r2SCAN+rVV10 gives the reaction Ga(NH2)3* → Ga vacancy + Ga(NH2)3(g) at a top Ga atom (originally bonded to 3 F and 2 O) on fluorinated β-Ga2O3(010), with 11.6 F per nm² (1.37 nm² cell) (remark: not checked against measurements; a state may be metastable; the surface is metastable, as it has a lower form) an energy cost of releasing the etch product from the surface into the gas phase of 6.35 eV.
rev-vdW-DF2//r2SCAN+rVV10 gives the reaction Li(DME)* + F* → Li vacancy + LiF(DME)(g) (DME = 1,2-dimethoxyethane) at a top Li atom (originally bonded to 5 F) on LiF surface with (100) orientation (1.18 nm² surface cell) (remark: not checked against measurements) an energy cost of releasing the etch product from the surface into the gas phase of 3.20 eV.
ωB97M-V//r2SCAN+rVV10 predicts that the reaction Hf(dmae)3* + Cl* → Hf vacancy + HfCl(dmae)3(g) (dmae = 2-dimethylaminoethoxide) at a top Hf atom (originally bonded to 4 O and 3 Cl) on Cl-covered monoclinic HfO2(-111), 9.2 Cl atoms/nm² (1.31 nm² surface cell) (remark: not checked against measurements; includes the strain of a crowded layer; may include a rearrangement of the surface) has an energy cost of releasing the etch product from the surface into the gas phase of 2.52 eV.
HSE06-D3(BJ)//r2SCAN+rVV10 predicts that the reaction Ti(Me2amd)3* + F* → Ti vacancy + TiF(Me2amd)3(g) (Me2amd = N,N'-dimethylacetamidinate) at a top Ti atom (originally bonded to 4 O and 2 F) on fluorinated anatase TiO2(101) carrying 10.3 F/nm² (1.16 nm² surface cell) (remark: not checked against measurements; a state may be metastable; crowded by its periodic images) has an energy cost of releasing the etch product from the surface into the gas phase of 3.40 eV.
ωB97M-V//r2SCAN+rVV10 predicts that the reaction Sc(C2H5)3* → Sc vacancy + Sc(C2H5)3(g) at a top Sc atom (originally bonded to 5 F) on ScF3(100) at its fivefold site (1.62 nm² cell) (remark: not checked against measurements; includes a rearrangement of the surface; the vacancy's form may be peculiar to r2SCAN+rVV10) has an energy cost of releasing the etch product from the surface into the gas phase of 4.81 eV.
RPBE//r2SCAN+rVV10 gives the reaction Zr(OCH3)3* + F* → Zr vacancy + ZrF(OCH3)3(g) at a top Zr atom (originally bonded to 6 F) on β-ZrF4 (-111) facet (1.80 nm² surface cell) (remark: not checked against measurements; a state may be metastable) an energy cost of releasing the etch product from the surface into the gas phase of 0.26 eV.
rev-vdW-DF2//r2SCAN+rVV10 gives the reaction Ga(N2H4)* + 3 F* → Ga vacancy + GaF3(N2H4)(g) at a top Ga atom (originally bonded to 5 F) on five-coordinate site of GaF3(01-12) (2.01 nm² surface cell) (remark: not checked against measurements) an energy cost of releasing the etch product from the surface into the gas phase of 4.53 eV.
ωB97M-V//r2SCAN+rVV10 predicts that the reaction Sn(OCH3)4* → Sn vacancy + Sn(OCH3)4(g) at a top Sn atom (originally bonded to 6 F) on SnF4(001) (1.65 nm² cell) (remark: not checked against measurements; a state may be metastable) has an energy cost of releasing the etch product from the surface into the gas phase of 4.60 eV.
r2SCAN+rVV10 predicts that the reaction La(NMe3)* + 3 Cl* → La vacancy + LaCl3(NMe3)(g) at a top La atom (originally bonded to 8 Cl) on LaCl3 surface with (10-10) orientation (1.96 nm² surface cell) (remark: not checked against measurements) has an energy cost of releasing the etch product from the surface into the gas phase of 4.45 eV.
RPBE//r2SCAN+rVV10 predicts that the reaction Hf(SCH3)4* → Hf vacancy + Hf(SCH3)4(g) at a top Hf atom (originally bonded to 6 F; already out on the surface, 6.3 Å from its lattice site) on fluorinated monoclinic HfO2(-111), with 18.3 F per nm² (in a rebuilt form of the surface, 1.31 nm² cell) (remark: not checked against measurements; includes a rearrangement of the surface; the surface has many rebuilt forms, and lower ones may exist; the surface is metastable, as it has a lower form) has an energy cost of releasing the etch product from the surface into the gas phase of 0.29 eV.
ωB97M-V//r2SCAN+rVV10 predicts that the reaction Sn(CO)* + 4 F* → Sn vacancy + SnF4(CO)(g) at a top Sn atom (originally bonded to 5 O and 1 F) on fluorine-terminated rutile SnO2(110) at 9.3 F nm⁻² (1.29 nm² surface cell) (remark: not checked against measurements; a state may be metastable; sensitive to the slab's thickness) has an energy cost of releasing the etch product from the surface into the gas phase of 4.38 eV.
rev-vdW-DF2//r2SCAN+rVV10 predicts that the reaction In(OH)3* → In vacancy + In(OH)3(g) at a top In atom (originally bonded to 6 F) on InF3 surface with (01-12) orientation (1.17 nm² surface cell) (remark: not checked against measurements) has an energy cost of releasing the etch product from the surface into the gas phase of 4.87 eV.
HSE06-D3(BJ)//r2SCAN+rVV10 gives the reaction Zr(HCOO)3* + F* → Zr vacancy + ZrF(HCOO)3(g) at a top Zr atom (originally bonded to 6 F) on β-ZrF4 (-111) facet (1.80 nm² surface cell) (remark: not checked against measurements) an energy cost of releasing the etch product from the surface into the gas phase of 3.03 eV.
rev-vdW-DF2//r2SCAN+rVV10 predicts that the reaction Al(PEt3)2* + 3 F* → Al vacancy + AlF3(PEt3)2(g) at a top Al atom (originally bonded to 3 O and 3 F) on surface-fluorinated α-Al2O3(0001), 15.3 F nm⁻² (1.37 nm² surface cell) (remark: not checked against measurements; a state may be metastable) has an energy cost of releasing the etch product from the surface into the gas phase of 2.31 eV.
RPBE//r2SCAN+rVV10 gives the reaction In(OH)* + 2 F* → In vacancy + InF2(OH)(g) at a top In atom (originally bonded to 3 O and 3 F) on surface-fluorinated bixbyite In2O3(111) (F coverage: 3.4 atoms/nm²) (1.78 nm² surface cell) (remark: not checked against measurements) an energy cost of releasing the etch product from the surface into the gas phase of 3.91 eV.
r2SCAN+rVV10 predicts that the reaction PbBr* + F* → Pb vacancy + PbFBr(g) at a top Pb atom (originally bonded to 7 F) on β-PbF2 (111) facet (1.35 nm² surface cell) (remark: not checked against measurements; may include a rearrangement of the surface; the vacancy's form may be peculiar to r2SCAN+rVV10) has an energy cost of releasing the etch product from the surface into the gas phase of 2.91 eV.
r2SCAN+rVV10 gives the reaction Hf(CH3)* + 3 F* → Hf vacancy + HfF3(CH3)(g) at a top Hf atom (originally bonded to 6 F) on HfF4 surface with (-111) orientation (1.78 nm² surface cell) (remark: not checked against measurements) an energy cost of releasing the etch product from the surface into the gas phase of 2.81 eV.
ωB97M-V//r2SCAN+rVV10 gives the reaction Mn(Me2amd)2* → Mn vacancy + Mn(Me2amd)2(g) (Me2amd = N,N'-dimethylacetamidinate) at a top Mn atom (originally bonded to 5 Cl) on MnCl2 surface with (10-14) orientation (1.58 nm² surface cell) (remark: not checked against measurements) an energy cost of releasing the etch product from the surface into the gas phase of 3.22 eV.
rev-vdW-DF2//r2SCAN+rVV10 predicts that the reaction Pd(PMe3)2* + 2 Cl* → Pd vacancy + PdCl2(PMe3)2(g) at a top Pd atom (originally bonded to 4 Cl) on α-PdCl2(110) surface (1.55 nm² surface cell) (remark: not checked against measurements; a state may be metastable) has an energy cost of releasing the etch product from the surface into the gas phase of 2.72 eV.
RPBE//r2SCAN+rVV10 predicts that the reaction AgBr* → Ag vacancy + AgBr(g) at a top Ag atom (originally bonded to 4 Cl) on AgCl surface with (100) orientation (1.81 nm² surface cell) (remark: not checked against measurements; the whole slab distorted, so it may not be the real surface) has an energy cost of releasing the etch product from the surface into the gas phase of 0.80 eV.
ωB97M-V//r2SCAN+rVV10 gives the reaction AlI3* → Al vacancy + AlI3(g) at a top Al atom (originally bonded to 6 F) on α-AlF3(01-12) at its sixfold site (1.92 nm² cell) (remark: not checked against measurements; a state may be metastable) an energy cost of releasing the etch product from the surface into the gas phase of 2.82 eV.
rev-vdW-DF2//r2SCAN+rVV10 predicts that the reaction Sr(HCOO)2* → Sr vacancy + Sr(HCOO)2(g) at a top Sr atom (originally bonded to 7 F) on SrF2 surface with (111) orientation (1.29 nm² surface cell) (remark: not checked against measurements) has an energy cost of releasing the etch product from the surface into the gas phase of 5.16 eV.
r2SCAN+rVV10 predicts that the reaction Hf(HCOO)4* → Hf vacancy + Hf(HCOO)4(g) at a top Hf atom (originally bonded to 6 F) on amorphous HfOF2 (1.39 nm² cell) (remark: not checked against measurements; one site of one small amorphous model) has an energy cost of releasing the etch product from the surface into the gas phase of 4.42 eV.
HSE06-D3(BJ)//r2SCAN+rVV10 predicts that the reaction Co(HCOO)2* → Co(HCOO)2(g) at the added Co atom (originally bonded to 4 Cl) on CoCl2(10-14) plus one CoCl2 unit (1.49 nm² surface cell) (remark: not checked against measurements) has an energy cost of releasing the etch product from the surface into the gas phase of 1.96 eV.
RPBE//r2SCAN+rVV10 gives the reaction La(PEt3)* + 3 F* → La vacancy + LaF3(PEt3)(g) at a top La atom (originally bonded to 9 F) on LaF3 surface with (0001) orientation (1.33 nm² surface cell) (remark: not checked against measurements) an energy cost of releasing the etch product from the surface into the gas phase of 2.24 eV.
r2SCAN+rVV10 gives the reaction Mg(THF)* + 2 F* → Mg vacancy + MgF2(THF)(g) at a top Mg atom (originally bonded to 5 F) on MgF2(110) (1.58 nm² cell) (remark: not checked against measurements) an energy cost of releasing the etch product from the surface into the gas phase of 6.31 eV.
RPBE//r2SCAN+rVV10 gives the reaction CaH2* → Ca vacancy + CaH2(g) at a top Ca atom (originally bonded to 7 F) on CaF2(111) (1.52 nm² cell) (remark: not checked against measurements) an energy cost of releasing the etch product from the surface into the gas phase of 4.60 eV.
RPBE//r2SCAN+rVV10 predicts that the reaction YCl3(THF)2* + 3 H* (on O) → Y vacancy holding 3 H + YCl3(THF)2(g) at a top Y atom (originally bonded to 5 O) on (111)-oriented bixbyite Y2O3 with a clean surface (1.94 nm² surface cell) (remark: not checked against measurements; a state may be metastable) has an energy cost of releasing the etch product from the surface into the gas phase of 2.60 eV.
r2SCAN+rVV10 predicts that the reaction Fe(CH3)3* → Fe vacancy + Fe(CH3)3(g) at a top Fe atom (originally bonded to 5 F) on five-coordinate site of FeF3(01-12) (1.33 nm² surface cell) (remark: not checked against measurements; a state may be metastable; its electronic state is in doubt) has an energy cost of releasing the etch product from the surface into the gas phase of 3.82 eV.
RPBE//r2SCAN+rVV10 gives the reaction CaCl2(py)* + 2 H* (on O) → Ca vacancy holding 2 H + CaCl2(py)(g) (py = pyridine) at a top Ca atom (originally bonded to 5 O) on adsorbate-free CaO(100) (1.37 nm² surface cell) (remark: not checked against measurements; a state may be metastable) an energy cost of releasing the etch product from the surface into the gas phase of 2.18 eV.
r2SCAN+rVV10 gives the reaction Fe(OCH3)3* + 3 H* (on O) → Fe vacancy holding 3 H + Fe(OCH3)3(g) at a top Fe atom (originally bonded to 5 O) on clean α-Fe2O3(01-12) (1.35 nm² surface cell) (remark: not checked against measurements) an energy cost of releasing the etch product from the surface into the gas phase of 3.93 eV.
RPBE//r2SCAN+rVV10 predicts that the reaction Fe(hfac)* → Fe(hfac)(g) at the added Fe atom (originally bonded to 4 Fe) on Fe(110) (one adatom) (1.44 nm² surface cell) (remark: not checked against measurements; another spin state is close in energy) has an energy cost of releasing the etch product from the surface into the gas phase of 2.19 eV.